Calculated properties

a Si dangling bond (backed by three Si) near the interface of SiO2 on Si(001), 0.7 Å into the Si from interface 2, total charge +1, reaction: Si-H + H on an anion → bare Si + H2 | HISS + transition-state theory with a kT/h prefactor (remark: one path at one site in one model; an end point may not be fully relaxed; the reactants have a lower arrangement; the same calculation in HSE06 missed its lab check) | log10 of the zero-point-corrected forward rate per second (at 125 °C) 8.3 | log10 of the zero-point-corrected forward rate per second (at 400 °C) 10.4
a Si dangling bond (backed by two Si and one O) near the interface of HfSiO4 on Si(001), 0.7 Å into the Si from interface 1, the upper (001) face of Si against HfSiO4, total charge 0, reaction: Si• + H2 → Si-H + H | r2SCAN + transition-state theory with a kT/h prefactor (remark: one path at one site in one model; the released atom ends up bonded, not free; the same calculation in HSE06 missed its lab check) | log10 of the zero-point-corrected forward rate per second (at 125 °C) 6.4 | log10 of the zero-point-corrected forward rate per second (at 400 °C) 9.3
Si_3≡Si• defect near the interface of SiO₂ on Si-strained Si₀.₇₅Ge₀.₂₅(001), 0.8 Å into the Si0.75Ge0.25 from interface 2, total charge 0, reaction: Si• + H2 → Si-H + H | r2SCAN + transition-state theory with a kT/h prefactor (remark: one path at one site in one model; the released atom ends up bonded, not free; an end point may not be fully relaxed; the same calculation in HSE06 missed its lab check) | log10 of the zero-point-corrected forward rate per second (at 125 °C) 0.7 | log10 of the zero-point-corrected forward rate per second (at 400 °C) 5.9
interfacial Si dangling bond (C₃ back-bonds) at nitrided SiO₂ on polar 4H-SiC, 0.7 Å into the 4H-SiC from interface 1, the Si face, (0001), of 4H-SiC against nitrided SiO2, total charge +1, reaction: Si-H + H on an anion → bare Si + H2 | r2SCAN + transition-state theory with a kT/h prefactor (remark: one path at one site in one model; the same calculation in HSE06 missed its lab check) | log10 of the zero-point-corrected forward rate per second (at 125 °C) 1.2 | log10 of the zero-point-corrected forward rate per second (at 400 °C) 6.2
O vacancy near the amorphous SiO₂/amorphous InGaZnO₄ interface (model 2), 1.2 Å into the amorphous InGaZnO4 from interface 1, total charge +2, reaction: H in the O vacancy + H on a nearby anion → the vacancy + H2 | HISS + transition-state theory with a kT/h prefactor (remark: one path at one site in one model; the reactants have a lower arrangement; not checked against measurements) | log10 of the zero-point-corrected forward rate per second (at 125 °C) 1.2 | log10 of the zero-point-corrected forward rate per second (at 400 °C) 6.2
a regular In-O bond near the interface of amorphous HfO2 on amorphous InGaZn4O7, 0.7 Å into the amorphous InGaZn4O7 from interface 2, total charge 0, reaction: In-O + H2 → In-H + H-O | HISS + transition-state theory with a kT/h prefactor (remark: one path at one site in one model; not checked against measurements) | log10 of the zero-point-corrected forward rate per second (at 125 °C) -6.6 | log10 of the zero-point-corrected forward rate per second (at 400 °C) 1.6 | log10 of the zero-point-corrected reverse rate per second (at 125 °C) -5.5 | log10 of the zero-point-corrected reverse rate per second (at 400 °C) 2.3
near-interface Si dangling bond with one Ge and two Si back-bonds under HfO₂/SiO₂ on Si-strained Si₀.₇₅Ge₀.₂₅(001), 0.4 Å into the Si0.75Ge0.25 from interface 1, the upper (001) face of Si0.75Ge0.25 against SiO2, total charge 0, reaction: among the atoms of Si• + HF, a step that breaks Ge-Si, Hf-F and O-H and forms Si-F and Si-H | LC-ωPBE + transition-state theory with a kT/h prefactor (remark: one path at one site in one model; a more direct path may be much lower; not checked against measurements) | log10 of the zero-point-corrected forward rate per second (at 125 °C) -23.9 | log10 of the zero-point-corrected forward rate per second (at 400 °C) -8.6 | log10 of the zero-point-corrected reverse rate per second (at 125 °C) -13.0 | log10 of the zero-point-corrected reverse rate per second (at 400 °C) -2.2
trivalent Si center back-bonded to two N atoms and one O atom near the Si(001)/Si₄O₅N₂ interface, 4.1 Å into the amorphous Si4O5N2 from interface 1, total charge 0, reaction: Si-F + H2O → Si-OH + HF | HSE06 + transition-state theory with a kT/h prefactor (remark: one path at one site in one model; an end point may not be fully relaxed; not checked against measurements) | log10 of the zero-point-corrected forward rate per second (at 125 °C) -7.0 | log10 of the zero-point-corrected forward rate per second (at 400 °C) 1.3
oxygen vacancy near the interface of germanium (001) with Al₂O₃, 0.4 Å into the amorphous Al2O3 from interface 1, the upper (001) face of Ge against Al2O3, total charge 0, reaction: among the atoms of the O vacancy + H2, a step that breaks Ge-H, Ge-H and Al-O and forms Ge-H, Ge-H, Ge-O, O-Al, Al-O and Al-H | HSE06 + transition-state theory with a kT/h prefactor (remark: one path at one site in one model; a more direct path may be much lower; not checked against measurements) | log10 of the zero-point-corrected forward rate per second (at 125 °C) -3.0 | log10 of the zero-point-corrected forward rate per second (at 400 °C) 3.7 | log10 of the zero-point-corrected reverse rate per second (at 125 °C) 4.0 | log10 of the zero-point-corrected reverse rate per second (at 400 °C) 7.9
near-interface regular oxygen atom, a-Al₂O₃ on a-InGa₃Zn₂O₈, 5.1 Å into the amorphous Al2O3 from interface 2, total charge +1, reaction: O-H → H on another O, sought towards the channel's middle | HSE06 + transition-state theory with a kT/h prefactor (remark: one path at one site in one model; not checked against measurements) | log10 of the zero-point-corrected forward rate per second (at 125 °C) 7.9 | log10 of the zero-point-corrected forward rate per second (at 400 °C) 10.2 | log10 of the zero-point-corrected reverse rate per second (at 125 °C) -8.4 | log10 of the zero-point-corrected reverse rate per second (at 400 °C) 0.5
a Ga dangling bond (backed by two As and one O) near the interface of Al2O3 on cation-terminated In0.5Ga0.5As(001), 0.5 Å into the In0.5Ga0.5As from interface 1, the upper cation-terminated (001) face of In0.5Ga0.5As against Al2O3, total charge +1, reaction: Ga-H + H in a bond of the channel → bare Ga + H2 | HISS + transition-state theory with a kT/h prefactor (remark: one path at one site in one model; the bonds that change differ from those named; the reactants have a lower arrangement; not checked against measurements) | log10 of the zero-point-corrected forward rate per second (at 125 °C) 1.1 | log10 of the zero-point-corrected forward rate per second (at 400 °C) 6.2